crystal & case & theory & remark & result \\
\hline
Al(CH₃)Cl–Cl bond-breaking step Al(CH₃)Cl₂* → Al(CH₃)Cl* + Cl* on Al-terminated D023-ZrAl₃(110) & - & optB88-vdW//rev-vdW-DF2 & the same calculation in rev-vdW-DF2 missed its lab check & activation barrier from the adsorbed reactant 0.14 eV; energy of the transition state relative to the gas-phase reactant -1.78 eV \\
elementary step CH₂CH* + * → CH₂* + CH* on Al-terminated NiAl(100) & - & RPBE//rev-vdW-DF2 & only an estimate, as no saddle converged & activation barrier from the adsorbed reactant 1.48 eV \\
SiH₃Cl* dissociation to SiH₃* + Cl* over Si-precovered, Si-terminated NiSi₂(111) (15.6 adatoms/nm²) & in-plane cell area 1.15 nm² & rev-vdW-DF2 & this method missed its lab check on clean surfaces' barriers & activation barrier from the adsorbed reactant 0.71 eV; energy of the transition state relative to the gas-phase reactant 0.45 eV; energy of the transition state less that on the clean surface, both relative to the gas 0.20 eV \\
reaction Ti(CH3CH(CH3)O)2* → Ti(CH3CH(CH3)O)(CH3C(CH3)O)* + H* on Si/Ti-terminated C54-TiSi2(131) (axes a < b < c) & - & RPBE//rev-vdW-DF2 & the barrier may be too low, as DFT didn't follow the whole path & activation barrier from the adsorbed reactant 1.11 eV \\
bond-breaking step CH₃OH* → CH₂OH* + hydrogen adatom on ruthenium (10-15) with a preadsorbed CO density of 8.9 nm⁻² & in-plane cell area 1.35 nm² & r²SCAN+rVV10//rev-vdW-DF2 & the same calculation in rev-vdW-DF2 missed its lab check on clean surfaces' barriers; the barrier may be too high, as the path starts above the reactants' lowest state; the layer rearranges into a higher form than its reference, and a lower one may exist; the search may have missed a lower arrangement of the layer & activation barrier from the adsorbed reactant 0.74 eV; reverse activation barrier from the separately adsorbed products 0.64 eV; energy of the transition state less that on the clean surface, both relative to the gas 0.32 eV \\
bond-breaking step (CH₃)₃CNH₂* → CH₃C(CH₂)(CH₃)NH₂* + hydrogen adatom on molybdenum (110) with a preadsorbed CH₂CHCH₂ density of 2.7 nm⁻² & in-plane cell area 1.12 nm² & RPBE//rev-vdW-DF2 & the reactant is unbound in this method, so this means little & activation barrier from the adsorbed reactant 0.94 eV \\
the reaction SiH3N(CH3)2* → SiH2N(CH3)2* + H* on Co/Si-terminated CoSi2(110) & - & RPBE//rev-vdW-DF2 & an adsorbed state has a lower form, perhaps behind a barrier; it probably has a faster way to split; DFT didn't follow the whole path; the reactant is unbound in this method, so this means little & activation barrier from the adsorbed reactant 0.07 eV \\
bond cleavage in CH₃CH₂OH* to yield CH₂CH₂OH* and H* on Ir(111) with an acetylacetonate adlayer of 3.1 ligands nm⁻² & 1.61 nm² cell, acac: acetylacetonate & r²SCAN+rVV10//rev-vdW-DF2 & the same calculation in rev-vdW-DF2 missed its lab check on clean surfaces' barriers; the layer has a lower arrangement that the search missed; the layer rearranges into a higher form than its reference, and a lower one may exist; the search may have missed a lower arrangement of the layer & activation barrier from the adsorbed reactant 1.10 eV; energy of the transition state relative to the gas-phase reactant 0.37 eV \\
decomposition Al(CH₃)Cl* → AlCl* + CH₃* on CuAl(001) in its η2 phase (Al/Cu-terminated, axes b < c < a) & - & RPBE//rev-vdW-DF2 & - & activation barrier from the adsorbed reactant 0.66 eV \\
Mo(NH₃)I₃* dissociation to Mo(NH₂)I₃* and H* on the Mo/N termination of β-Mo₂N(001) & - & optB88-vdW//rev-vdW-DF2 & the same calculation in rev-vdW-DF2 missed its lab check; close to its periodic image, so may depend on the cell's size; only an estimate, as no saddle converged & activation barrier from the adsorbed reactant 0.69 eV \\
scission of surface-bound Hf(HF)NF₂ into surface-bound HfNF₂ and HF on the Hf/N termination of HfN(100) & - & r²SCAN+rVV10//rev-vdW-DF2 & the same calculation in rev-vdW-DF2 missed its lab check; a reactant or product has no intact minimum & activation barrier from the adsorbed reactant 0.49 eV \\
SiCl₄* → SiCl₃* + Cl* over Si-terminated NbSi₂(10-12) in the presence of 6.5 CH₃ per nm² & in-plane cell area 1.53 nm² & r²SCAN+rVV10//rev-vdW-DF2 & the same calculation in rev-vdW-DF2 missed its lab check on clean surfaces' barriers; the surface itself rearranges; the barrier may be too high, as the path starts above the reactants' lowest state; may include a further rebuilding of the surface; the barrier may be too low, as DFT didn't follow the whole path & activation barrier from the adsorbed reactant 1.69 eV \\